DFT results

Task: estimate the r2SCAN+rVV10 result for the reaction N-AlMe2* + H → N-AlMe(CH2)* + H2 (hydrogen abstraction by a radical; following N-H* + AlMe3 → N-AlMe2* + CH4; the grafted Al is bonded to one N and one NH2 of the surface) on AlN(10-10), with one NH2 on each top Al and one H on each top N (0.93 nm² cell) (remark: not checked against measurements).
Answer: final-state energy with the by-product desorbed, referenced to the isolated reactants -0.36 eV, E(adsorbed products before desorption) − E(separated reactants) -0.40 eV and ΔE for desorption of the volatile product 0.04 eV

Q: What does r2SCAN-D4//ωB97X-D3(BJ) give for gaseous GeMe3(OAc) (name: (acetato)trimethylgermane) (remark: not checked against measurements; the ion is at best metastable)?
A: The adiabatic electron affinity (anion is a weakly bound complex of fragments) is -0.62 eV and the vertical detachment energy of the anion (weakly bound fragments) is 2.75 eV.

Q: What does r2SCAN give for yttrium incorporated on the magnesium sublattice (YMg) in rutile magnesium fluoride?
A: The no. of unpaired electrons for defect charge +1 is 0.0 and the no. of unpaired electrons for defect charge 0 is 1.

Task: estimate the r2SCAN result for an O atom (bonded to 3 In; 3.15 Å from the defect) at an O vacancy (charge 0; the missing O was bonded to 2 In and 1 Ga; nearest metals Ga at 1.1 Å, In at 2.0 Å, In at 3.0 Å, Zn at 3.2 Å and In at 3.6 Å) in amorphous InGaZnO4 (cooled at 270 K/ps) (remark: not checked against measurements; a learned potential made the glass; includes a lasting rearrangement of the glass; with the core hole its sign may differ).
Answer: O 1s binding energy shift in the initial-state approximation, relative to the O mean in the pristine film -0.37 eV and initial-state oxygen 1s core-electron binding energy minus that of the same atom without the defect -0.36 eV

Q: What does r2SCAN give for cadmium on the copper sublattice at the γus configuration for (110) slip by 1/2[1-10] in copper (Cu) in Fm-3m, No. 225?
A: The net atomic charge of Cd from Bader analysis, site nearest the fault plane is 0.22 e, the shortest interatomic distance from Cd at the site adjacent to the fault plane (closest site) is 2.454 Å, the Bader charge on Cd in the bulk-like region far from the fault is 0.19 e, the dNN(Cd) far from the fault is 2.605 Å and the relaxation volume at a bulk-like site far from the fault plane is 8.3 Å3.

Task: estimate the PBEsol result for the Σ17 [001] symmetric tilt boundary with (530) boundary planes in CsCl-type RuAl (remark: not checked against measurements; may depend on the cell's size).
Answer: ideal work of separation 3.85 J/m²

Q: What does LDA give for planar-constrained hexagonal h-Al0.75Sc0.25N with 12.5% of the cations replaced by B (σ = 0, single SQS configuration, Al30Sc12B6N48) (remark: not checked against measurements)?
A: The ΔE relative to wurtzite is 160.5 meV per formula unit.

Task: estimate the PBEsol on r2SCAN+rVV10 geometries result for a superlattice of alternating rutile TiO2 and HfO2 layers in the (100) orientation (2 and 1 cation planes in turn, stress-free, space group Pnn2, the ideal rutile cell's axes) (remark: not checked against measurements; the rutile cell can't hold a distortion that may lower it).
Answer: mean Z*aa(Ti) 5.59 e, mean Born charge of titanium in the b direction 5.91 e, mean titanium Born dynamical charge along c 6.72 e, mean Z*aa(Hf) 6.50 e, mean Born charge of hafnium in the b direction 5.97 e and mean hafnium Born dynamical charge along c 6.18 e

Task: estimate the RPA@PBEsol//r2SCAN+rVV10 result for SiH3(NMe2) adsorbed on bare monoclinic ZrO2(-111) (adsorbed as the whole molecule, 0.75 per square nanometre) (remark: not checked against measurements).
Answer: adsorption energy (negative if bound) -1.42 eV

Q: What does r2SCAN give for the fcc Au Σ33(441)/[1-10] symmetric tilt boundary (remark: not checked against measurements)?
A: The ideal work of separation is 1.64 J/m².

Task: estimate the r2SCAN result for an O atom (neighbours Ga at 1.83 Å (which has 3 O), Zn at 1.88 Å (4 O), In at 2.08 Å (5 O); 3.28 Å from the defect) at an O vacancy (charge +1; the missing O was bonded to 2 Ga and 1 Zn; nearest metals Zn at 1.8 Å, Ga at 1.9 Å, Ga at 2.3 Å, Ga at 2.9 Å and Ga at 3.6 Å) in amorphous In-Ga-Zn-O (In:Ga:Zn = 1:2:1) (remark: not checked against measurements; a learned potential made the glass; this form is never the stable one in HSE06).
Answer: ¹⁷O isotropic hyperfine coupling constant -60.7 MHz, oxygen-17 principal hyperfine parameter A of smallest magnitude -51.6 MHz, ¹⁷O hyperfine principal value (intermediate in magnitude) -52.0 MHz and largest-magnitude principal value of the ¹⁷O hyperfine tensor -78.4 MHz

Task: estimate the r2SCAN+rVV10 on rescaled rev-vdW-DF2 geometries result for one Ta atom in Ti(0001) (substitutional site, top surface layer) (remark: the same calculation in rev-vdW-DF2 missed its lab check on pure metals; magnetic, but relaxed without spin).
Answer: E_sub (Ta replacing Ti, solid Ta and Ti as references) 0.41 eV

Task: estimate the r2SCAN+rVV10 result for Rh_2/hydroxylated α-Al2O3(0001) with 15.3 μ-OH per nm² (lowest-energy structure lying parallel to the surface).
Answer: min. d(Rh–Rh), intracluster 2.29 Å, minimum distance to surface H atoms 2.18 Å, cluster net charge from Bader analysis -0.01 e, cluster net spin magnetic moment from Hirshfeld analysis 3.8 μ_B and binding energy of the cluster to the surface, relative to the free cluster in the same frozen geometry (positive if bound) 1.45 eV

Task: estimate the G₀W₀@r2SCAN + r2SCAN relaxation energies result for interstitial B in MgAl2O4 spinel in Fd-3m (remark: a lower state may be missing; the host's gap may be too narrow; not converged with the cell's size; not checked against measurements).
Answer: (+1/0) defect level above the top of the valence band 6.15 eV

Q: What does optB88-vdW//rev-vdW-DF2 give for CO* on Mo(110) at a CO precoverage of 8.9 nm⁻² (slab area 1.12 × 10⁻¹⁴ cm² per cell) (remark: the same calculation in rev-vdW-DF2 missed its lab check on clean surfaces)?
A: The adsorption energy E_ads (negative = bound) is -1.67 eV and the change in adsorbate binding energy from the clean surface (positive = weakened, negative = strengthened) is 0.24 eV.

Task: estimate the LC-ωPBE-D3(BJ)/SMD//B3LYP-D4 result for the aqueous cleavage of the Ge-Si bond of GeH-Si at a corner of a ten-atom cage cut from silicon and capped with H, as on a (111) face, with Si elsewhere (a cluster model of SiGe) by water (3 additional explicit water molecules, pure water, direct pathway without an adduct) (remark: this method missed its lab check).
Answer: Gibbs free energy of association of the separated reactants into the reactant complex at 25 °C 18.7 kJ/mol, Gibbs free energy of the first transition state (Ge-O bond formation and Ge-Si bond cleavage) relative to the separated reactants at 25 °C 212.9 kJ/mol, G_rel of the intermediate after bond scission and attachment of a new group to the center (25 °C, reference: separated reactants) 192.1 kJ/mol and Gibbs free energy of the product complex relative to the separated reactants at 25 °C 56.4 kJ/mol

Task: estimate the r2SCAN+rVV10//rev-vdW-DF2 result for SiCl3F on Ru/Si-terminated RuSi(110) (CsCl prototype) (remark: the same calculation in rev-vdW-DF2 missed its lab check).
Answer: adsorption energy E_ads (negative = bound) -0.49 eV and formation energy ΔEf with respect to gaseous HF, SiH4, HCl and H2 -4.35 eV

Q: What does ωB97M-V without VV10//ωB97X-D3(BJ) give for gaseous CBr (name: bromomethylidyne radical)?
A: The permanent dipole moment (PDM) is 1.54 D.

Q: What does transition-state theory on rev-vdW-DF2//r2SCAN+rVV10 give for the reaction MoOCl4 → MoOCl3* + Cl* at a full inhibitor layer of butylphosphonic acid (bound by BuPO3H2 → PC4H10O3* + ½ H2; 5.4 per nm²), less one molecule per cell, on clean W(110) surface (1.48 nm² surface unit cell, gas-phase pressure of 10 Pa) (remark: not checked against measurements; a product has no bond to the surface, and might desorb; each molecule is taken to wait as the bound ion; the inhibitors move aside, over an unknown barrier; the reference layer relaxed to a lower form; with estimated vibrations)?
A: The log kb (base 10, backward reaction, s⁻¹) at 400 °C is 3.4.

Task: estimate the DD-RSH-CAM result for indium incorporated on the strontium sublattice (InSr) in Aurivillius-phase strontium bismuth tantalate in Cmc21, No. 36 (remark: this method missed its lab check).
Answer: (+1/−1) defect level above the top of the valence band 3.65 eV and (+1/−1) defect level below the bottom of the conduction band 0.83 eV

Q: What does transition-state theory on r2SCAN+rVV10 give for the reaction HfCl4 → HfCl3* + Cl* on amorphous MoO3 with 4.1 OH per nm² (a model of molybdenum's native oxide) (1.46 nm² cell, gas at 10 Pa) (remark: this method missed its lab check on sticking probabilities; an upper limit; from a constrained structure, not a true saddle; one patch of a glass that a learned potential made; other bonds change too; the product can fall back, so it assumes a further step that takes 1 s; with estimated vibrations)?
A: The lg(r_net / s⁻¹) per site, competing pathways excluded, T = 150 °C is -1.7, the lg(r_net / s⁻¹) per site, competing pathways excluded, T = 250 °C is -4.0, the lg(r_net / s⁻¹) per site, competing pathways excluded, T = 350 °C is -5.6 and the lg(r_net / s⁻¹) per site, competing pathways excluded, T = 450 °C is -6.7.

Task: estimate the RPBE on r2SCAN geometries result for cobalt incorporated on the nitrogen sublattice (CoN) in diniobium nitride (Nb2N) in P-31m, No. 162 (lowest-energy inequivalent site) (remark: not checked against measurements).
Answer: solution energy of Co relative to bulk Co and N2 4.84 eV

Q: What does LDA give for rs-AlN with 33.3 cation% Zn and 16.7 cation% Ta (σ = 0, single SQS configuration, Al24Zn16Ta8N48) (remark: not checked against measurements)?
A: The a-axis lattice constant is 4.184 Å.

Q: What does RPBE on rescaled r2SCAN geometries give for a suspended (111)-oriented film, 3.07 nm in thickness, of scandium trialuminide (Al3Sc) in Pm-3m, No. 221 ([10-1] transport, 13 ML slab, 300 K) (remark: not checked against measurements)?
A: The ballistic conductance per unit width G/W is 15.1 G₀/nm, the ballistic conductance per unit area is 0.376 ×10¹⁵ S/m², the ratio of ballistic conductance per cross-sectional area to that of the bulk is 0.670 and the σ/σ_bulk (same constant τ) is 0.471.

Q: What does RPBE on rescaled r2SCAN geometries give for sulfur at an interstitial site (S_i) in iridium (Ir) in Fm-3m, No. 225 (in equilibrium with H2S and H2 at 1 bar each, compound phases excluded) (remark: not checked against measurements; the small cell strains the interstitial, raising its energy)?
A: The base-10 logarithm of the solid solubility of sulfur at 100 °C in atoms per matrix atom is -71.8, the base-10 logarithm of the solid solubility of sulfur at 400 °C in atoms per matrix atom is -41.2 and the base-10 logarithm of the solid solubility of sulfur at 800 °C in atoms per matrix atom is -26.9.

Task: estimate the r2SCAN result for zinc incorporated on the silicon sublattice (ZnSi) in 3C-silicon carbide in F-43m, No. 216 (lowest-energy configuration for each charge state) (remark: not checked against measurements).
Answer: algebraically smallest eigenvalue of Pij, the elastic dipole tensor, in the 0 charge state (positive if the crystal expands) 4.2 eV, second-largest principal component of the elastic dipole tensor for charge state 0 (positive if the defect expands the lattice) 4.5 eV and largest principal value of the elastic dipole tensor in charge state 0 (positive for lattice expansion) 11.4 eV

Q: What does r2SCAN on r2SCAN+rVV10 geometries give for a substrate-free HfO2 film 5 cation layers thick, cut parallel to the (112) plane of the tetragonal P42/nmc crystal (pristine surface, fixed symmetry, indexed using lattice parameters 3.6, 3.6 and 5.2 Å) (remark: not checked against measurements)?
A: The bulk energy of the parent phase with respect to monoclinic P21/c bulk is 147.5 meV per cation.

Q: What does r2SCAN+rVV10 give for the reaction SiMe3(NMe2) → C5H14NSi* + H* (by C-H scission; SiMe3(NMe2) = (dimethylamino)trimethylsilane) on bare TiSi2(001) in the C54 phase (1.57 nm² of surface per supercell) (remark: this method missed its lab check on barriers; the slab has a lower form)?
A: The transition-state level, with the zero of energy at the separated reactants is -0.24 eV.

Task: estimate the scalar-relativistic PBE0 result for an isolated neutral Ni–Cd atom pair (collision: head-on, energy: CM frame, electronic state: lowest found) (remark: not checked against measurements).
Answer: turning-point distance for a collision energy of 1000 eV 0.613 Å and turning-point distance for a collision energy of 3000 eV 0.442 Å

Q: What does r2SCAN+rVV10//rev-vdW-DF2 give for CH3I on Co/Si-terminated CoSi(100) (remark: the same calculation in rev-vdW-DF2 missed its lab check; the slab's lower magnetic state isn't used)?
A: The adsorption energy E_ads (negative = bound) is -1.14 eV and the formation energy relative to CH4(g), HI(g) and H2(g) is -0.41 eV.

Task: estimate the a collision-limit estimate on PBE0-D3(BJ) result for the gas-phase reaction BeBr2 → BeBr + Br (remark: not checked against measurements).
Answer: upper bound on log10(k∞/s⁻¹) at 200 °C -34.0, upper bound on log10(k∞/s⁻¹) at 300 °C -25.2 and upper bound on log10(k∞/s⁻¹) at 400 °C -19.1

Task: estimate the HSE06 + Boltzmann transport with a constant relaxation time result for LuMo6Se8 in R-3 (r2SCAN structure) (remark: the same calculation in r2SCAN missed its lab check on Hall coefficients for a constant mean free path; the mean Hall coefficient's sign depends on the scattering that is assumed; so anisotropic that a polycrystal's value can lie far from the mean).
Answer: initial slope dρ_H/dB of the ordinary Hall resistivity for B ∥ a at 295 K (negative if electron-like) 13.6 ×10⁻¹⁰ m³/C, weak-field ordinary Hall constant at 295 K for a c-axis field (positive if hole-like) -31.9 ×10⁻¹⁰ m³/C and low-field ordinary Hall constant at 295 K, averaged over field directions (positive if hole-like) -1.56 ×10⁻¹⁰ m³/C